Computed values

With DFT (LDA), we obtain for substitutional Cd on the Ag site (Cd_Ag) in AgK2Cs3Sb2 [R-3m] (on 1 of 4 sublattice sites) a calculated maximum bandgap in the neighbourhood of the Fermi energy of 0.636 eV and a calculated ε(lowest unoccupied) − ε(highest occupied) of 0.000 eV. With hybrid DFT (HSE06), we obtain for the (110) facet of AlN (aluminium nitride) [P42/mnm] (film 9.4 angstroms in thickness) a calculated E_g of 3.4 eV. Measurements on bulk AlN (phase not stated) find a band gap of 6.2 eV (298 K, second group's measurement, ±0.1 eV, optical absorption). Calculations on neutral O in an interstitial position (O_i) in GaIn3Cu2 [P-4m2] (24-atom supercell) with DFT (r2SCAN) yield a D(E) averaged from about 0.4 eV below to about 0.4 eV above E_F of 0.309 states/eV per atom. Calculations on the (11-20) facet of 4H hexagonal metallic silver (film 8.6 angstroms in thickness) with PET-MAD-S 1.6 (machine-learned potential) yield a surface energy γ of 1.1 J/m². Experiment gives Ag (Fm-3m) a mean surface energy of 1.14 J/m². With DFT-PBEsol, we obtain for CoZrGe [Pnma] a D(E) averaged from about 0.4 eV below to about 0.4 eV above E_F of 0.726 states/eV per atom. Calculations on a neutral vacant Al site (Vac_Al) (next to 6 Al, 3 Mo, 1 Ta and 2 Ti) in Al8Mo2TaTi [Imm2] (36-atom supercell) with mBEEF yield a D(E) averaged from about 0.4 eV below to about 0.4 eV above E_F of 0.548 states/eV per atom. With hybrid DFT (HSE06), we obtain for the (010) facet of Ga2Co [Fddd] (film 6.5 angstroms in thickness) a work function Φ of 4.6 eV. Calculations on Zn4Cd3O7 [R3m] with DFT (r2SCAN) yield a cell length a of 3.337 Å and a unit-cell parameter c of 59.05 Å. Calculations on Ga2In4P3Sb3 [P1] with hybrid DFT (HSE06) yield a calculated maximum bandgap in the neighbourhood of the Fermi energy of 0.795 eV and a calculated ε(lowest unoccupied) − ε(highest occupied) of 0.795 eV. With DFT (r2SCAN), we obtain for a neutral vacant O site (Vac_O) in Zr4O [Pm-3m] (40-atom supercell) a D(E) averaged from about 0.4 eV below to about 0.4 eV above E_F of 0.826 states/eV per atom. Calculations on Mo2Nb2O9N [Imma] (long dopant–dopant distance) with PBEsol+DMFT yield a largest lasting magnetic moment of any d shell in the paramagnetic regime of 0.066 Bohr magnetons and a highest instantaneous on-site magnetic moment of the d electrons of 1.422 Bohr magnetons. Calculations on Pd2Sr2SiGe5 [Amm2] with DFT (r2SCAN) yield a D(E) averaged from about 0.4 eV below to about 0.4 eV above E_F of 0.329 states/eV per atom and a ΔE_mix vs. I4mm SrPdSi3 and I4mm SrPdGe3 of 2.300 meV atom⁻¹. With DFT (r2SCAN), we obtain for the (100) surface of LaPt2B2C [I4/mmm] (3.8 Å film) a work function Φ of 3.9 eV. With AM05, we obtain for neutral interstitial Hg (Hg_i) in HgCs2ClBr3 [Immm] (pure-element reservoirs, 35-atom supercell) (remark: doubtful: it includes the strain energy of another functional's geometry) an E_f of 0.6 eV. Calculations on the (100) surface of FeCo3 [I4/mmm] (3.5 Å film) with DFT (LDA) yield a D(E) averaged from about 0.2 eV below to about 0.2 eV above E_F of 1.381 states/eV per atom, an electron spin polarization in an energy window around E_F of -64.81 % and a largest local magnetic moment (spin contribution) of 2.733 Bohr magnetons. Calculations on In substituting for Sn (next to 5 S and 1 Te) in Sn4S6SeTe [Cm] (1 in 8) with DFT (r2SCAN) yield a cell length a of 12.88 Å, a unit cell dimension b of 7.605 Å, a unit-cell parameter c of 7.505 Å, a mean distance between the dopant and its 6 nearest neighbours of 2.695 Å and a change in average atomic volume of -0.544 %. With DFT-PBEsol, we obtain for Rh4NiZnIn2 [P4/mmm] a bulk elastic modulus of 194 GPa. Calculations on a neutral Pd vacancy in Mg4RhPd2Ag [R-3m] (32-atom cell) with DFT-PBEsol yield a D(E) averaged from about 0.4 eV below to about 0.4 eV above E_F of 0.401 states/eV per atom. With GAM, we obtain for AgYLaCa [P4mm] a D(E) averaged from about 0.2 eV below to about 0.2 eV above E_F of 1.603 states/eV per atom. With DFT-PBEsol, we obtain for Ce2Li3C4O12F [P63/mmc] a density ρ of 3.894 g cm⁻³, a mean NN distance of 1.534 Å, a cell length a of 4.984 Å, a unit-cell parameter c of 22.20 Å and a mean interatomic distance between lithium and its 6 nearest neighbouring atoms of 2.378 Å. Calculations on Al2PdPt2Zr3Mg [Amm2] with hybrid DFT (HSE06) yield a D(E) averaged from about 0.2 eV below to about 0.2 eV above E_F of 0.390 states/eV per atom. Calculations on MnSc3C3 [Cmcm] with DFT-PBEsol yield a θ_D from the mean sound velocity of 624.7 K. Calculations on substitutional Ta on the Ca site (Ta_Ca) in GaCaSrSi [Amm2] (on 1 of 7 sublattice sites) with DFT (r2SCAN) yield a D(E) averaged from about 0.4 eV below to about 0.4 eV above E_F of 0.430 states/eV per atom. With DFT (r2SCAN), we obtain for Sn substituting for Nb in Li3NbO4 [I-43m] (1 in 4) a M_tot per cell of 1 Bohr magnetons and a largest local magnetic moment (spin contribution) of 0.194 Bohr magnetons.